Calculated properties

1. Bi2Se (P-3m1): rVV10 density of states N(E) averaged over approximately EF ± 0.4 eV 0.546 states/eV per atom
2. C14 Laves phase CaLi2, same cell size and shape as CaMg2: PBE density of states N(E) averaged over approximately EF ± 0.4 eV 0.717 states/eV per atom
3. antiperovskite Mn3ZnC (Pm-3m), spin polarization neglected: PBEsol density of states N(E) averaged over approximately EF ± 0.4 eV 1.629 states/eV per atom
4. Mo4CP2 (P-62m): PBE density of states N(E) averaged over approximately EF ± 0.4 eV 0.628 states/eV per atom
5. HfZrVN3 (P3m1), same cell size and shape as HfZrNbN3: PBE+D3(BJ)-ATM+SOC density of states N(E) averaged over approximately EF ± 0.4 eV 0.523 states/eV per atom
6. Mo3ReS5Se3 (Pm), +0.75% biaxial strain in the (001) plane: PBE+D3(BJ) density of states N(E) averaged over approximately EF ± 0.4 eV 0.271 states/eV per atom, strain-induced change in total energy 1.225 meV atom⁻¹, average in-plane stress (tensile positive) 1.691 GPa
7. AuCu3Sn4 (Pmma), (001) biaxial strain, ε = +1%: PBEsol density of states N(E) averaged over approximately EF ± 0.4 eV 0.341 states/eV per atom, strain-induced change in total energy 1.525 meV atom⁻¹, average in-plane stress (tensile positive) 1.364 GPa
8. W2GeSiO8 (Pmmm): PBE density of states N(E) averaged over approximately EF ± 0.4 eV 0.326 states/eV per atom
9. CoPt4Al7 (P2/m), pressurized to 4 GPa: WC density of states N(E) averaged over approximately EF ± 0.4 eV 0.443 states/eV per atom
10. Ag3CuIn8 (C222): RPBE (remark: doubtful) density of states N(E) averaged over approximately EF ± 0.4 eV 0.360 states/eV per atom
11. LiNbS2 (P-6m2), -0.5% biaxial strain in the (0001) plane: PBEsol density of states N(E) averaged over approximately EF ± 0.4 eV 0.326 states/eV per atom, strain-induced change in total energy 0.548 meV atom⁻¹, average in-plane stress (tensile positive) -0.937 GPa
12. Ga4GeTe7 (P-3m1): r²SCAN+rVV10 density of states N(E) averaged over approximately EF ± 0.4 eV 0.375 states/eV per atom